First-principles data

At the PBEsol level, Si (space group Fd-3m) (in uniaxial strain normal to (111), lateral lattice held) shows a true tensile stress at 18% strain of 20.0 GPa, a true tensile stress at 21% strain of 19.7 GPa and a true tensile stress at 24% strain of 18.4 GPa.

According to r2SCAN+rVV10//rev-vdW-DF2, AlI3 adsorbed on Al-terminated θ-CuAl2(001) precovered with 15.7 Al per nm² (1.46 nm² cell) (remark: the same calculation in rev-vdW-DF2 missed its lab check on clean surfaces; an adsorbed state may be short-lived) has an adsorption energy ΔE_ads (exothermic negative) of -2.06 eV and a coverage-induced change in adsorption energy from the clean surface (positive if weaker) of 0.08 eV.

According to transition-state theory with Eckart tunneling on r2SCAN-D4//ωB97X-D3(BJ), the gas-phase protolysis RuCp2 + N2H4 → Ru(NH2NH)Cp + CpH (remark: the same calculation in ωB97M-V missed its lab check on rates; part of the path wasn't followed, so the barrier may be higher) has a log10 rate constant (cm3 molecule-1 s-1, 100 °C, high-P limit) of -37.3, a log10 rate constant (cm3 molecule-1 s-1, 200 °C, high-P limit) of -31.6, a log10 rate constant (cm3 molecule-1 s-1, 300 °C, high-P limit) of -28.4 and a log10 rate constant (cm3 molecule-1 s-1, 400 °C, high-P limit) of -26.2.

At the r2SCAN+rVV10 level, wurtzite-structure AlN containing 8.33 at.% zinc and 8.33 at.% silicon relative to total cations ((0001) film, 0% epitaxial strain, one Al40Zn4Si4N48 SQS supercell) (remark: not checked against measurements) shows an a-axis length of 3.101 Å and a unit-cell edge c of 4.988 Å.

At the ωB97X-D3(BJ) level, gaseous RhH(CO)3⁺ (doublet, cation of: tricarbonylhydridorhodium) shows a r(Rh-H) of 1.555 Å, a smallest rhodium–carbon internuclear separation (central atom to ligand) of 1.993 Å, a longest centre–ligand distance r_max(Rh–C) of 2.124 Å, a θ_min(C–Rh–C) of 98 degrees, a largest angle subtended at Rh by two C atoms of 164 degrees and a min ∠C-Rh-H of 82 degrees.

According to r2SCAN with spin–orbit coupling + Boltzmann transport with a constant relaxation time, Ni2LaSi2 (space group I4/mmm, #139) (crystal structure from r2SCAN) (remark: the same calculation in r2SCAN missed its lab check on Hall coefficients for a constant mean free path) has a low-field Hall coefficient R_0 for H ∥ a at T = 295 K of 1.89 ×10⁻¹⁰ m³/C, an ordinary Hall coefficient R_0 in the low-field limit (T = 295 K, H ∥ c, negative for electrons) of -1.78 ×10⁻¹⁰ m³/C and a 295 K ordinary Hall coeff. (low field, avg. over directions, − for electrons, + for holes) of 0.664 ×10⁻¹⁰ m³/C.

At the r2SCAN level, Ir3Hf5 (space group P63/mcm, #193) (crystal structure from r2SCAN) shows a product of bulk resistivity and electron mean free path for current along a, with constant mean free path of 29.1 ×10⁻¹⁶ Ω m², a ρ₀λ product along c (constant mean free path approximation) of 13.8 ×10⁻¹⁶ Ω m² and a ρλ (constant λ, from direction-averaged σ) of 21.2 ×10⁻¹⁶ Ω m².

According to DD-PBE0 on r2SCAN+rVV10 geometries, Sn2Ca3O7 (space group Cmc21, #36) has a calculated E_gap of 5.23 eV.

At the HSE06 level, Ru on Li's site in ferroelectric LiNbO3 (space group R3c) (remark: this charge state isn't settled) shows a distance between Ru and its nearest neighbor O in the +7 charge state of 1.74 Å, a Ru dopant offset from the lattice site at q = +7 of 0.18 Å, a distance between Ru and its nearest neighbor O in the +6 charge state of 1.72 Å, a Ru dopant offset from the lattice site at q = +6 of 0.17 Å, a distance between Ru and its nearest neighbor O in the +5 charge state of 1.79 Å and a Ru dopant offset from the lattice site at q = +5 of 0.17 Å.

According to PBEsol on r2SCAN+rVV10 geometries, a vacuum-separated HfO2 (100) slab containing 6 cation planes and constructed from the nonpolar orthorhombic structure (space group Pbcn) (indices defined for lattice constants 4.9, 5.7, 5.2 Å, nothing adsorbed) (remark: not checked against measurements) has a surface energy σ (mean of both faces) of 1.93 J/m^2, a relative energy with the bulk monoclinic (P21/c) phase set to zero of 729.8 meV per cation, a relative energy of the parent bulk polymorph, referenced to bulk monoclinic P21/c of 133.1 meV per cation and a magnitude of the vacuum-level offset between the two faces of 0.00 eV.

At the rev-vdW-DF2 level, atomic I adsorbed on Al/Sc-terminated Al3Sc(111) precovered with 13.8 Al per nm² (slab area 1.16 × 10⁻¹⁴ cm² per cell) shows a Bader charge on the adsorbate (net) of -0.68 e, a change in surface work function after adsorption of 0.11 eV and a harmonic ν_max of the adsorbate of 94 cm-1.

At the scalar-relativistic CCSD(T) level, an isolated system of one neutral scandium atom and one neutral tungsten atom (state: lowest found, energy reference: free atoms) (remark: not checked against measurements; lacks spin-orbit coupling, which matters here) shows an energy relative to the separated atoms at R = 1 Å of 133.6 eV, an energy relative to the separated atoms at R = 1.1 Å of 82.67 eV, an energy relative to the separated atoms at R = 1.2 Å of 51.15 eV, an energy relative to the separated atoms at R = 1.3 Å of 30.81 eV, an energy relative to the separated atoms at R = 1.4 Å of 17.87 eV and an energy relative to the separated atoms at R = 1.5 Å of 9.819 eV.

According to scalar-relativistic r2SCAN, an isolated pair of neutral Ga and W atoms (lowest electronic state found, head-on collision, by centre-of-mass energy) (remark: not checked against measurements; lacks spin-orbit coupling, which matters here) has a r_min(E = 1 eV) of 1.946 Å, a r_min(E = 3 eV) of 1.836 Å, a r_min(E = 10 eV) of 1.623 Å, a r_min(E = 30 eV) of 1.383 Å and a r_min(E = 100 eV) of 1.115 Å.

According to LAK on r2SCAN geometries, a Zn atom (bonded to 4 O; 2.48 Å from the defect) at interstitial H (charge -1; as a hydroxyl; nearest metals Zn at 2.5 Å, Zn at 2.5 Å, Zn at 2.5 Å, Zn at 2.6 Å and Zn at 3.1 Å) in amorphous In-Ga-Zn oxide (In:Ga:Zn = 1:1:4) (remark: such values missed their lab check; a learned potential made the glass; metals trap two of the electrons, and in HSE06 such forms are almost never as stable as charge +1) has an electric quadrupole interaction constant C_Q(⁶⁷Zn) of -16.2 MHz.

At the detailed balance with unit sticking on optB88-vdW//rev-vdW-DF2 level, CH3C(CH2)NH2 on the Si-terminated (111) surface of CoSi2 (remark: the same calculation in rev-vdW-DF2 missed its lab check on binding energies) shows a log10 k_des(200 °C) in s⁻¹ of 5.5, a log10 k_des(300 °C) in s⁻¹ of 7.5 and a log10 k_des(400 °C) in s⁻¹ of 8.9.

At the r2SCAN ΔSCF level, a hydroxyl's O at interstitial H (charge -1; with two electrons trapped on metals) in amorphous In-Ga-Zn oxide (In:Ga:Zn = 3:2:1) (remark: a learned potential made the glass; without the cell's charged background, about 0.2 eV higher per unit of positive charge; some sites may ionize in a larger cell; some sites include a lasting rearrangement of the glass; most sites are probably less stable than at charge +1) shows a mean O 1s core-level binding-energy shift over 8 sites (relative to the O mean in the defect-free film) of 0.96 eV, an O 1s binding energy minus its mean over O atoms in the defect-free film, lowest of 8 sites of 0.41 eV and a highest of 8 site-resolved oxygen 1s binding-energy shifts, with the oxygen mean in the defect-free film taken as zero of 1.28 eV.

At the PBE0-D3(BJ)/SMD//B3LYP-D4 level, the reaction of the AlN model cluster Al(OH)2(H2O)-NHAl(OH)2(H2O) with two molecules of HF in water that breaks the Al–N bond (pathway with the new ligand coordinating to the metal first, 3 additional explicit waters, preformed etchant complex at 1 mol/L) (remark: this method missed its lab check; includes the metal's uptake of water; the metal may hold too few waters; forms with a further bridge, which can be much lower, were left out) shows a Gibbs free energy of the reactant complex relative to the separated reactants at 25 °C of -25.1 kJ mol⁻¹, a free energy of TS1 (Al–F formation with H transfer) relative to the isolated reactants at 25 °C of 4.3 kJ mol⁻¹, a free-energy difference at 25 °C (first intermediate, with the bond intact and a non-water entering group attached to the metal, minus separated reactants) of -53.9 kJ mol⁻¹, a ΔG(separated reactants → transition state 2) for forming the Al–F bond at 25 °C of -18.2 kJ mol⁻¹, a Gibbs free energy change at 25 °C from the separated reactants to the second intermediate, with the bond intact and a new non-water ligand on the metal center of -84.6 kJ mol⁻¹ and a ΔG_PC relative to isolated reactants (T = 25 °C) of -117.5 kJ mol⁻¹.

At the PBE0-D3(BJ)//ωB97X-D3(BJ) level, the reaction As(O)H2(g) + e⁻ → As(O)H⁻(g) + H(g) (remark: not checked against measurements) shows a thermodynamic energy threshold E_thr at 0 K of 0.34 eV.

At the optB88-vdW//rev-vdW-DF2 level, the reaction Si(CH3)3(OC(CF3)(CHC(CF3)(O)))* → Si(CH3)2(OC(CF3)(CHC(CF3)(O)))* + CH3* on Ir(111) (remark: the same calculation in rev-vdW-DF2 missed its lab check) shows an E_TS − E_IS, with the adsorbed reactant as initial state of 1.11 eV and an E_TS − E(gas-phase reactant) of -1.04 eV.

At the HSE06-D3//r2SCAN+rVV10 level, hexafluorobutadiene adsorbed on hydroxylated anatase TiO2(001), with 4.7 terminal OH per nm² (molecular adsorption, coverage 0.78 nm⁻²) (remark: not checked against measurements; the real surface's reconstruction is left out) shows an adsorbate binding energy E_b (more negative = stronger binding) of -0.54 eV.

According to rev-vdW-DF2, an adlayer of Me-amd on Sc/Si-terminated ScSi(010) (axes c < a < b) (1.16 nm² cell, Me-amd: N,N'-dimethylacetamidinate) (remark: not checked against measurements; a forced packing, past saturation) has an adlayer formation energy per adsorbate at 4.3 nm⁻², from CH4(g), NH3(g) and H2(g) of 2.89 eV.

According to PBEsol on HSE06 geometries, interstitial O (charge 0; 0.9 Å into the Si from the interface; nearest its centre are O at 0.0 Å, Si at 1.6 Å and Si at 1.6 Å) in a stack of Si4O5N2 on Si(001) (remark: atoms' shifts narrowly missed their lab check; one small model of the interface) has an initial-state Si 2p binding energy shift due to the defect, for a single atom 3.9 Å from the defect centre of -0.01 eV, an initial-state O 1s binding energy shift due to the defect, for a single atom 3.9 Å from the defect centre of 0.01 eV, an initial-state Si 2p binding energy shift due to the defect, for a single atom 4.0 Å from the defect centre of 0.09 eV and an initial-state N 1s binding energy shift due to the defect, for a single atom 4.2 Å from the defect centre of 0.05 eV.

According to B2GP-PLYP-D3(BJ)//ωB97X-D3(BJ), the gas-phase dissociation InH2Ph → InH2 + Ph (remark: not checked against measurements) has a dissociation energy at 0 K of 3.29 eV.

At the harmonic transition-state theory on r2SCAN+rVV10//rev-vdW-DF2 level, the reaction Rh(acac)(cod)* → Rh(cod)* + acac* on Rh(111) precovered with 10.2 H per nm² (1.57 nm² cell, acac: acetylacetonate, cod: 1,5-cyclooctadiene) (remark: the same calculation in rev-vdW-DF2 missed its lab check on clean surfaces' barriers; any barrier to entering the layer is left out; DFT didn't follow the whole path; the slab's lower magnetic state isn't used; may be too fast, as any rise to the separated fragments isn't counted) shows a log10 γ (reaction probability per gas-phase collision with the surface, no blocking by the layer, 300 °C) of 0.0.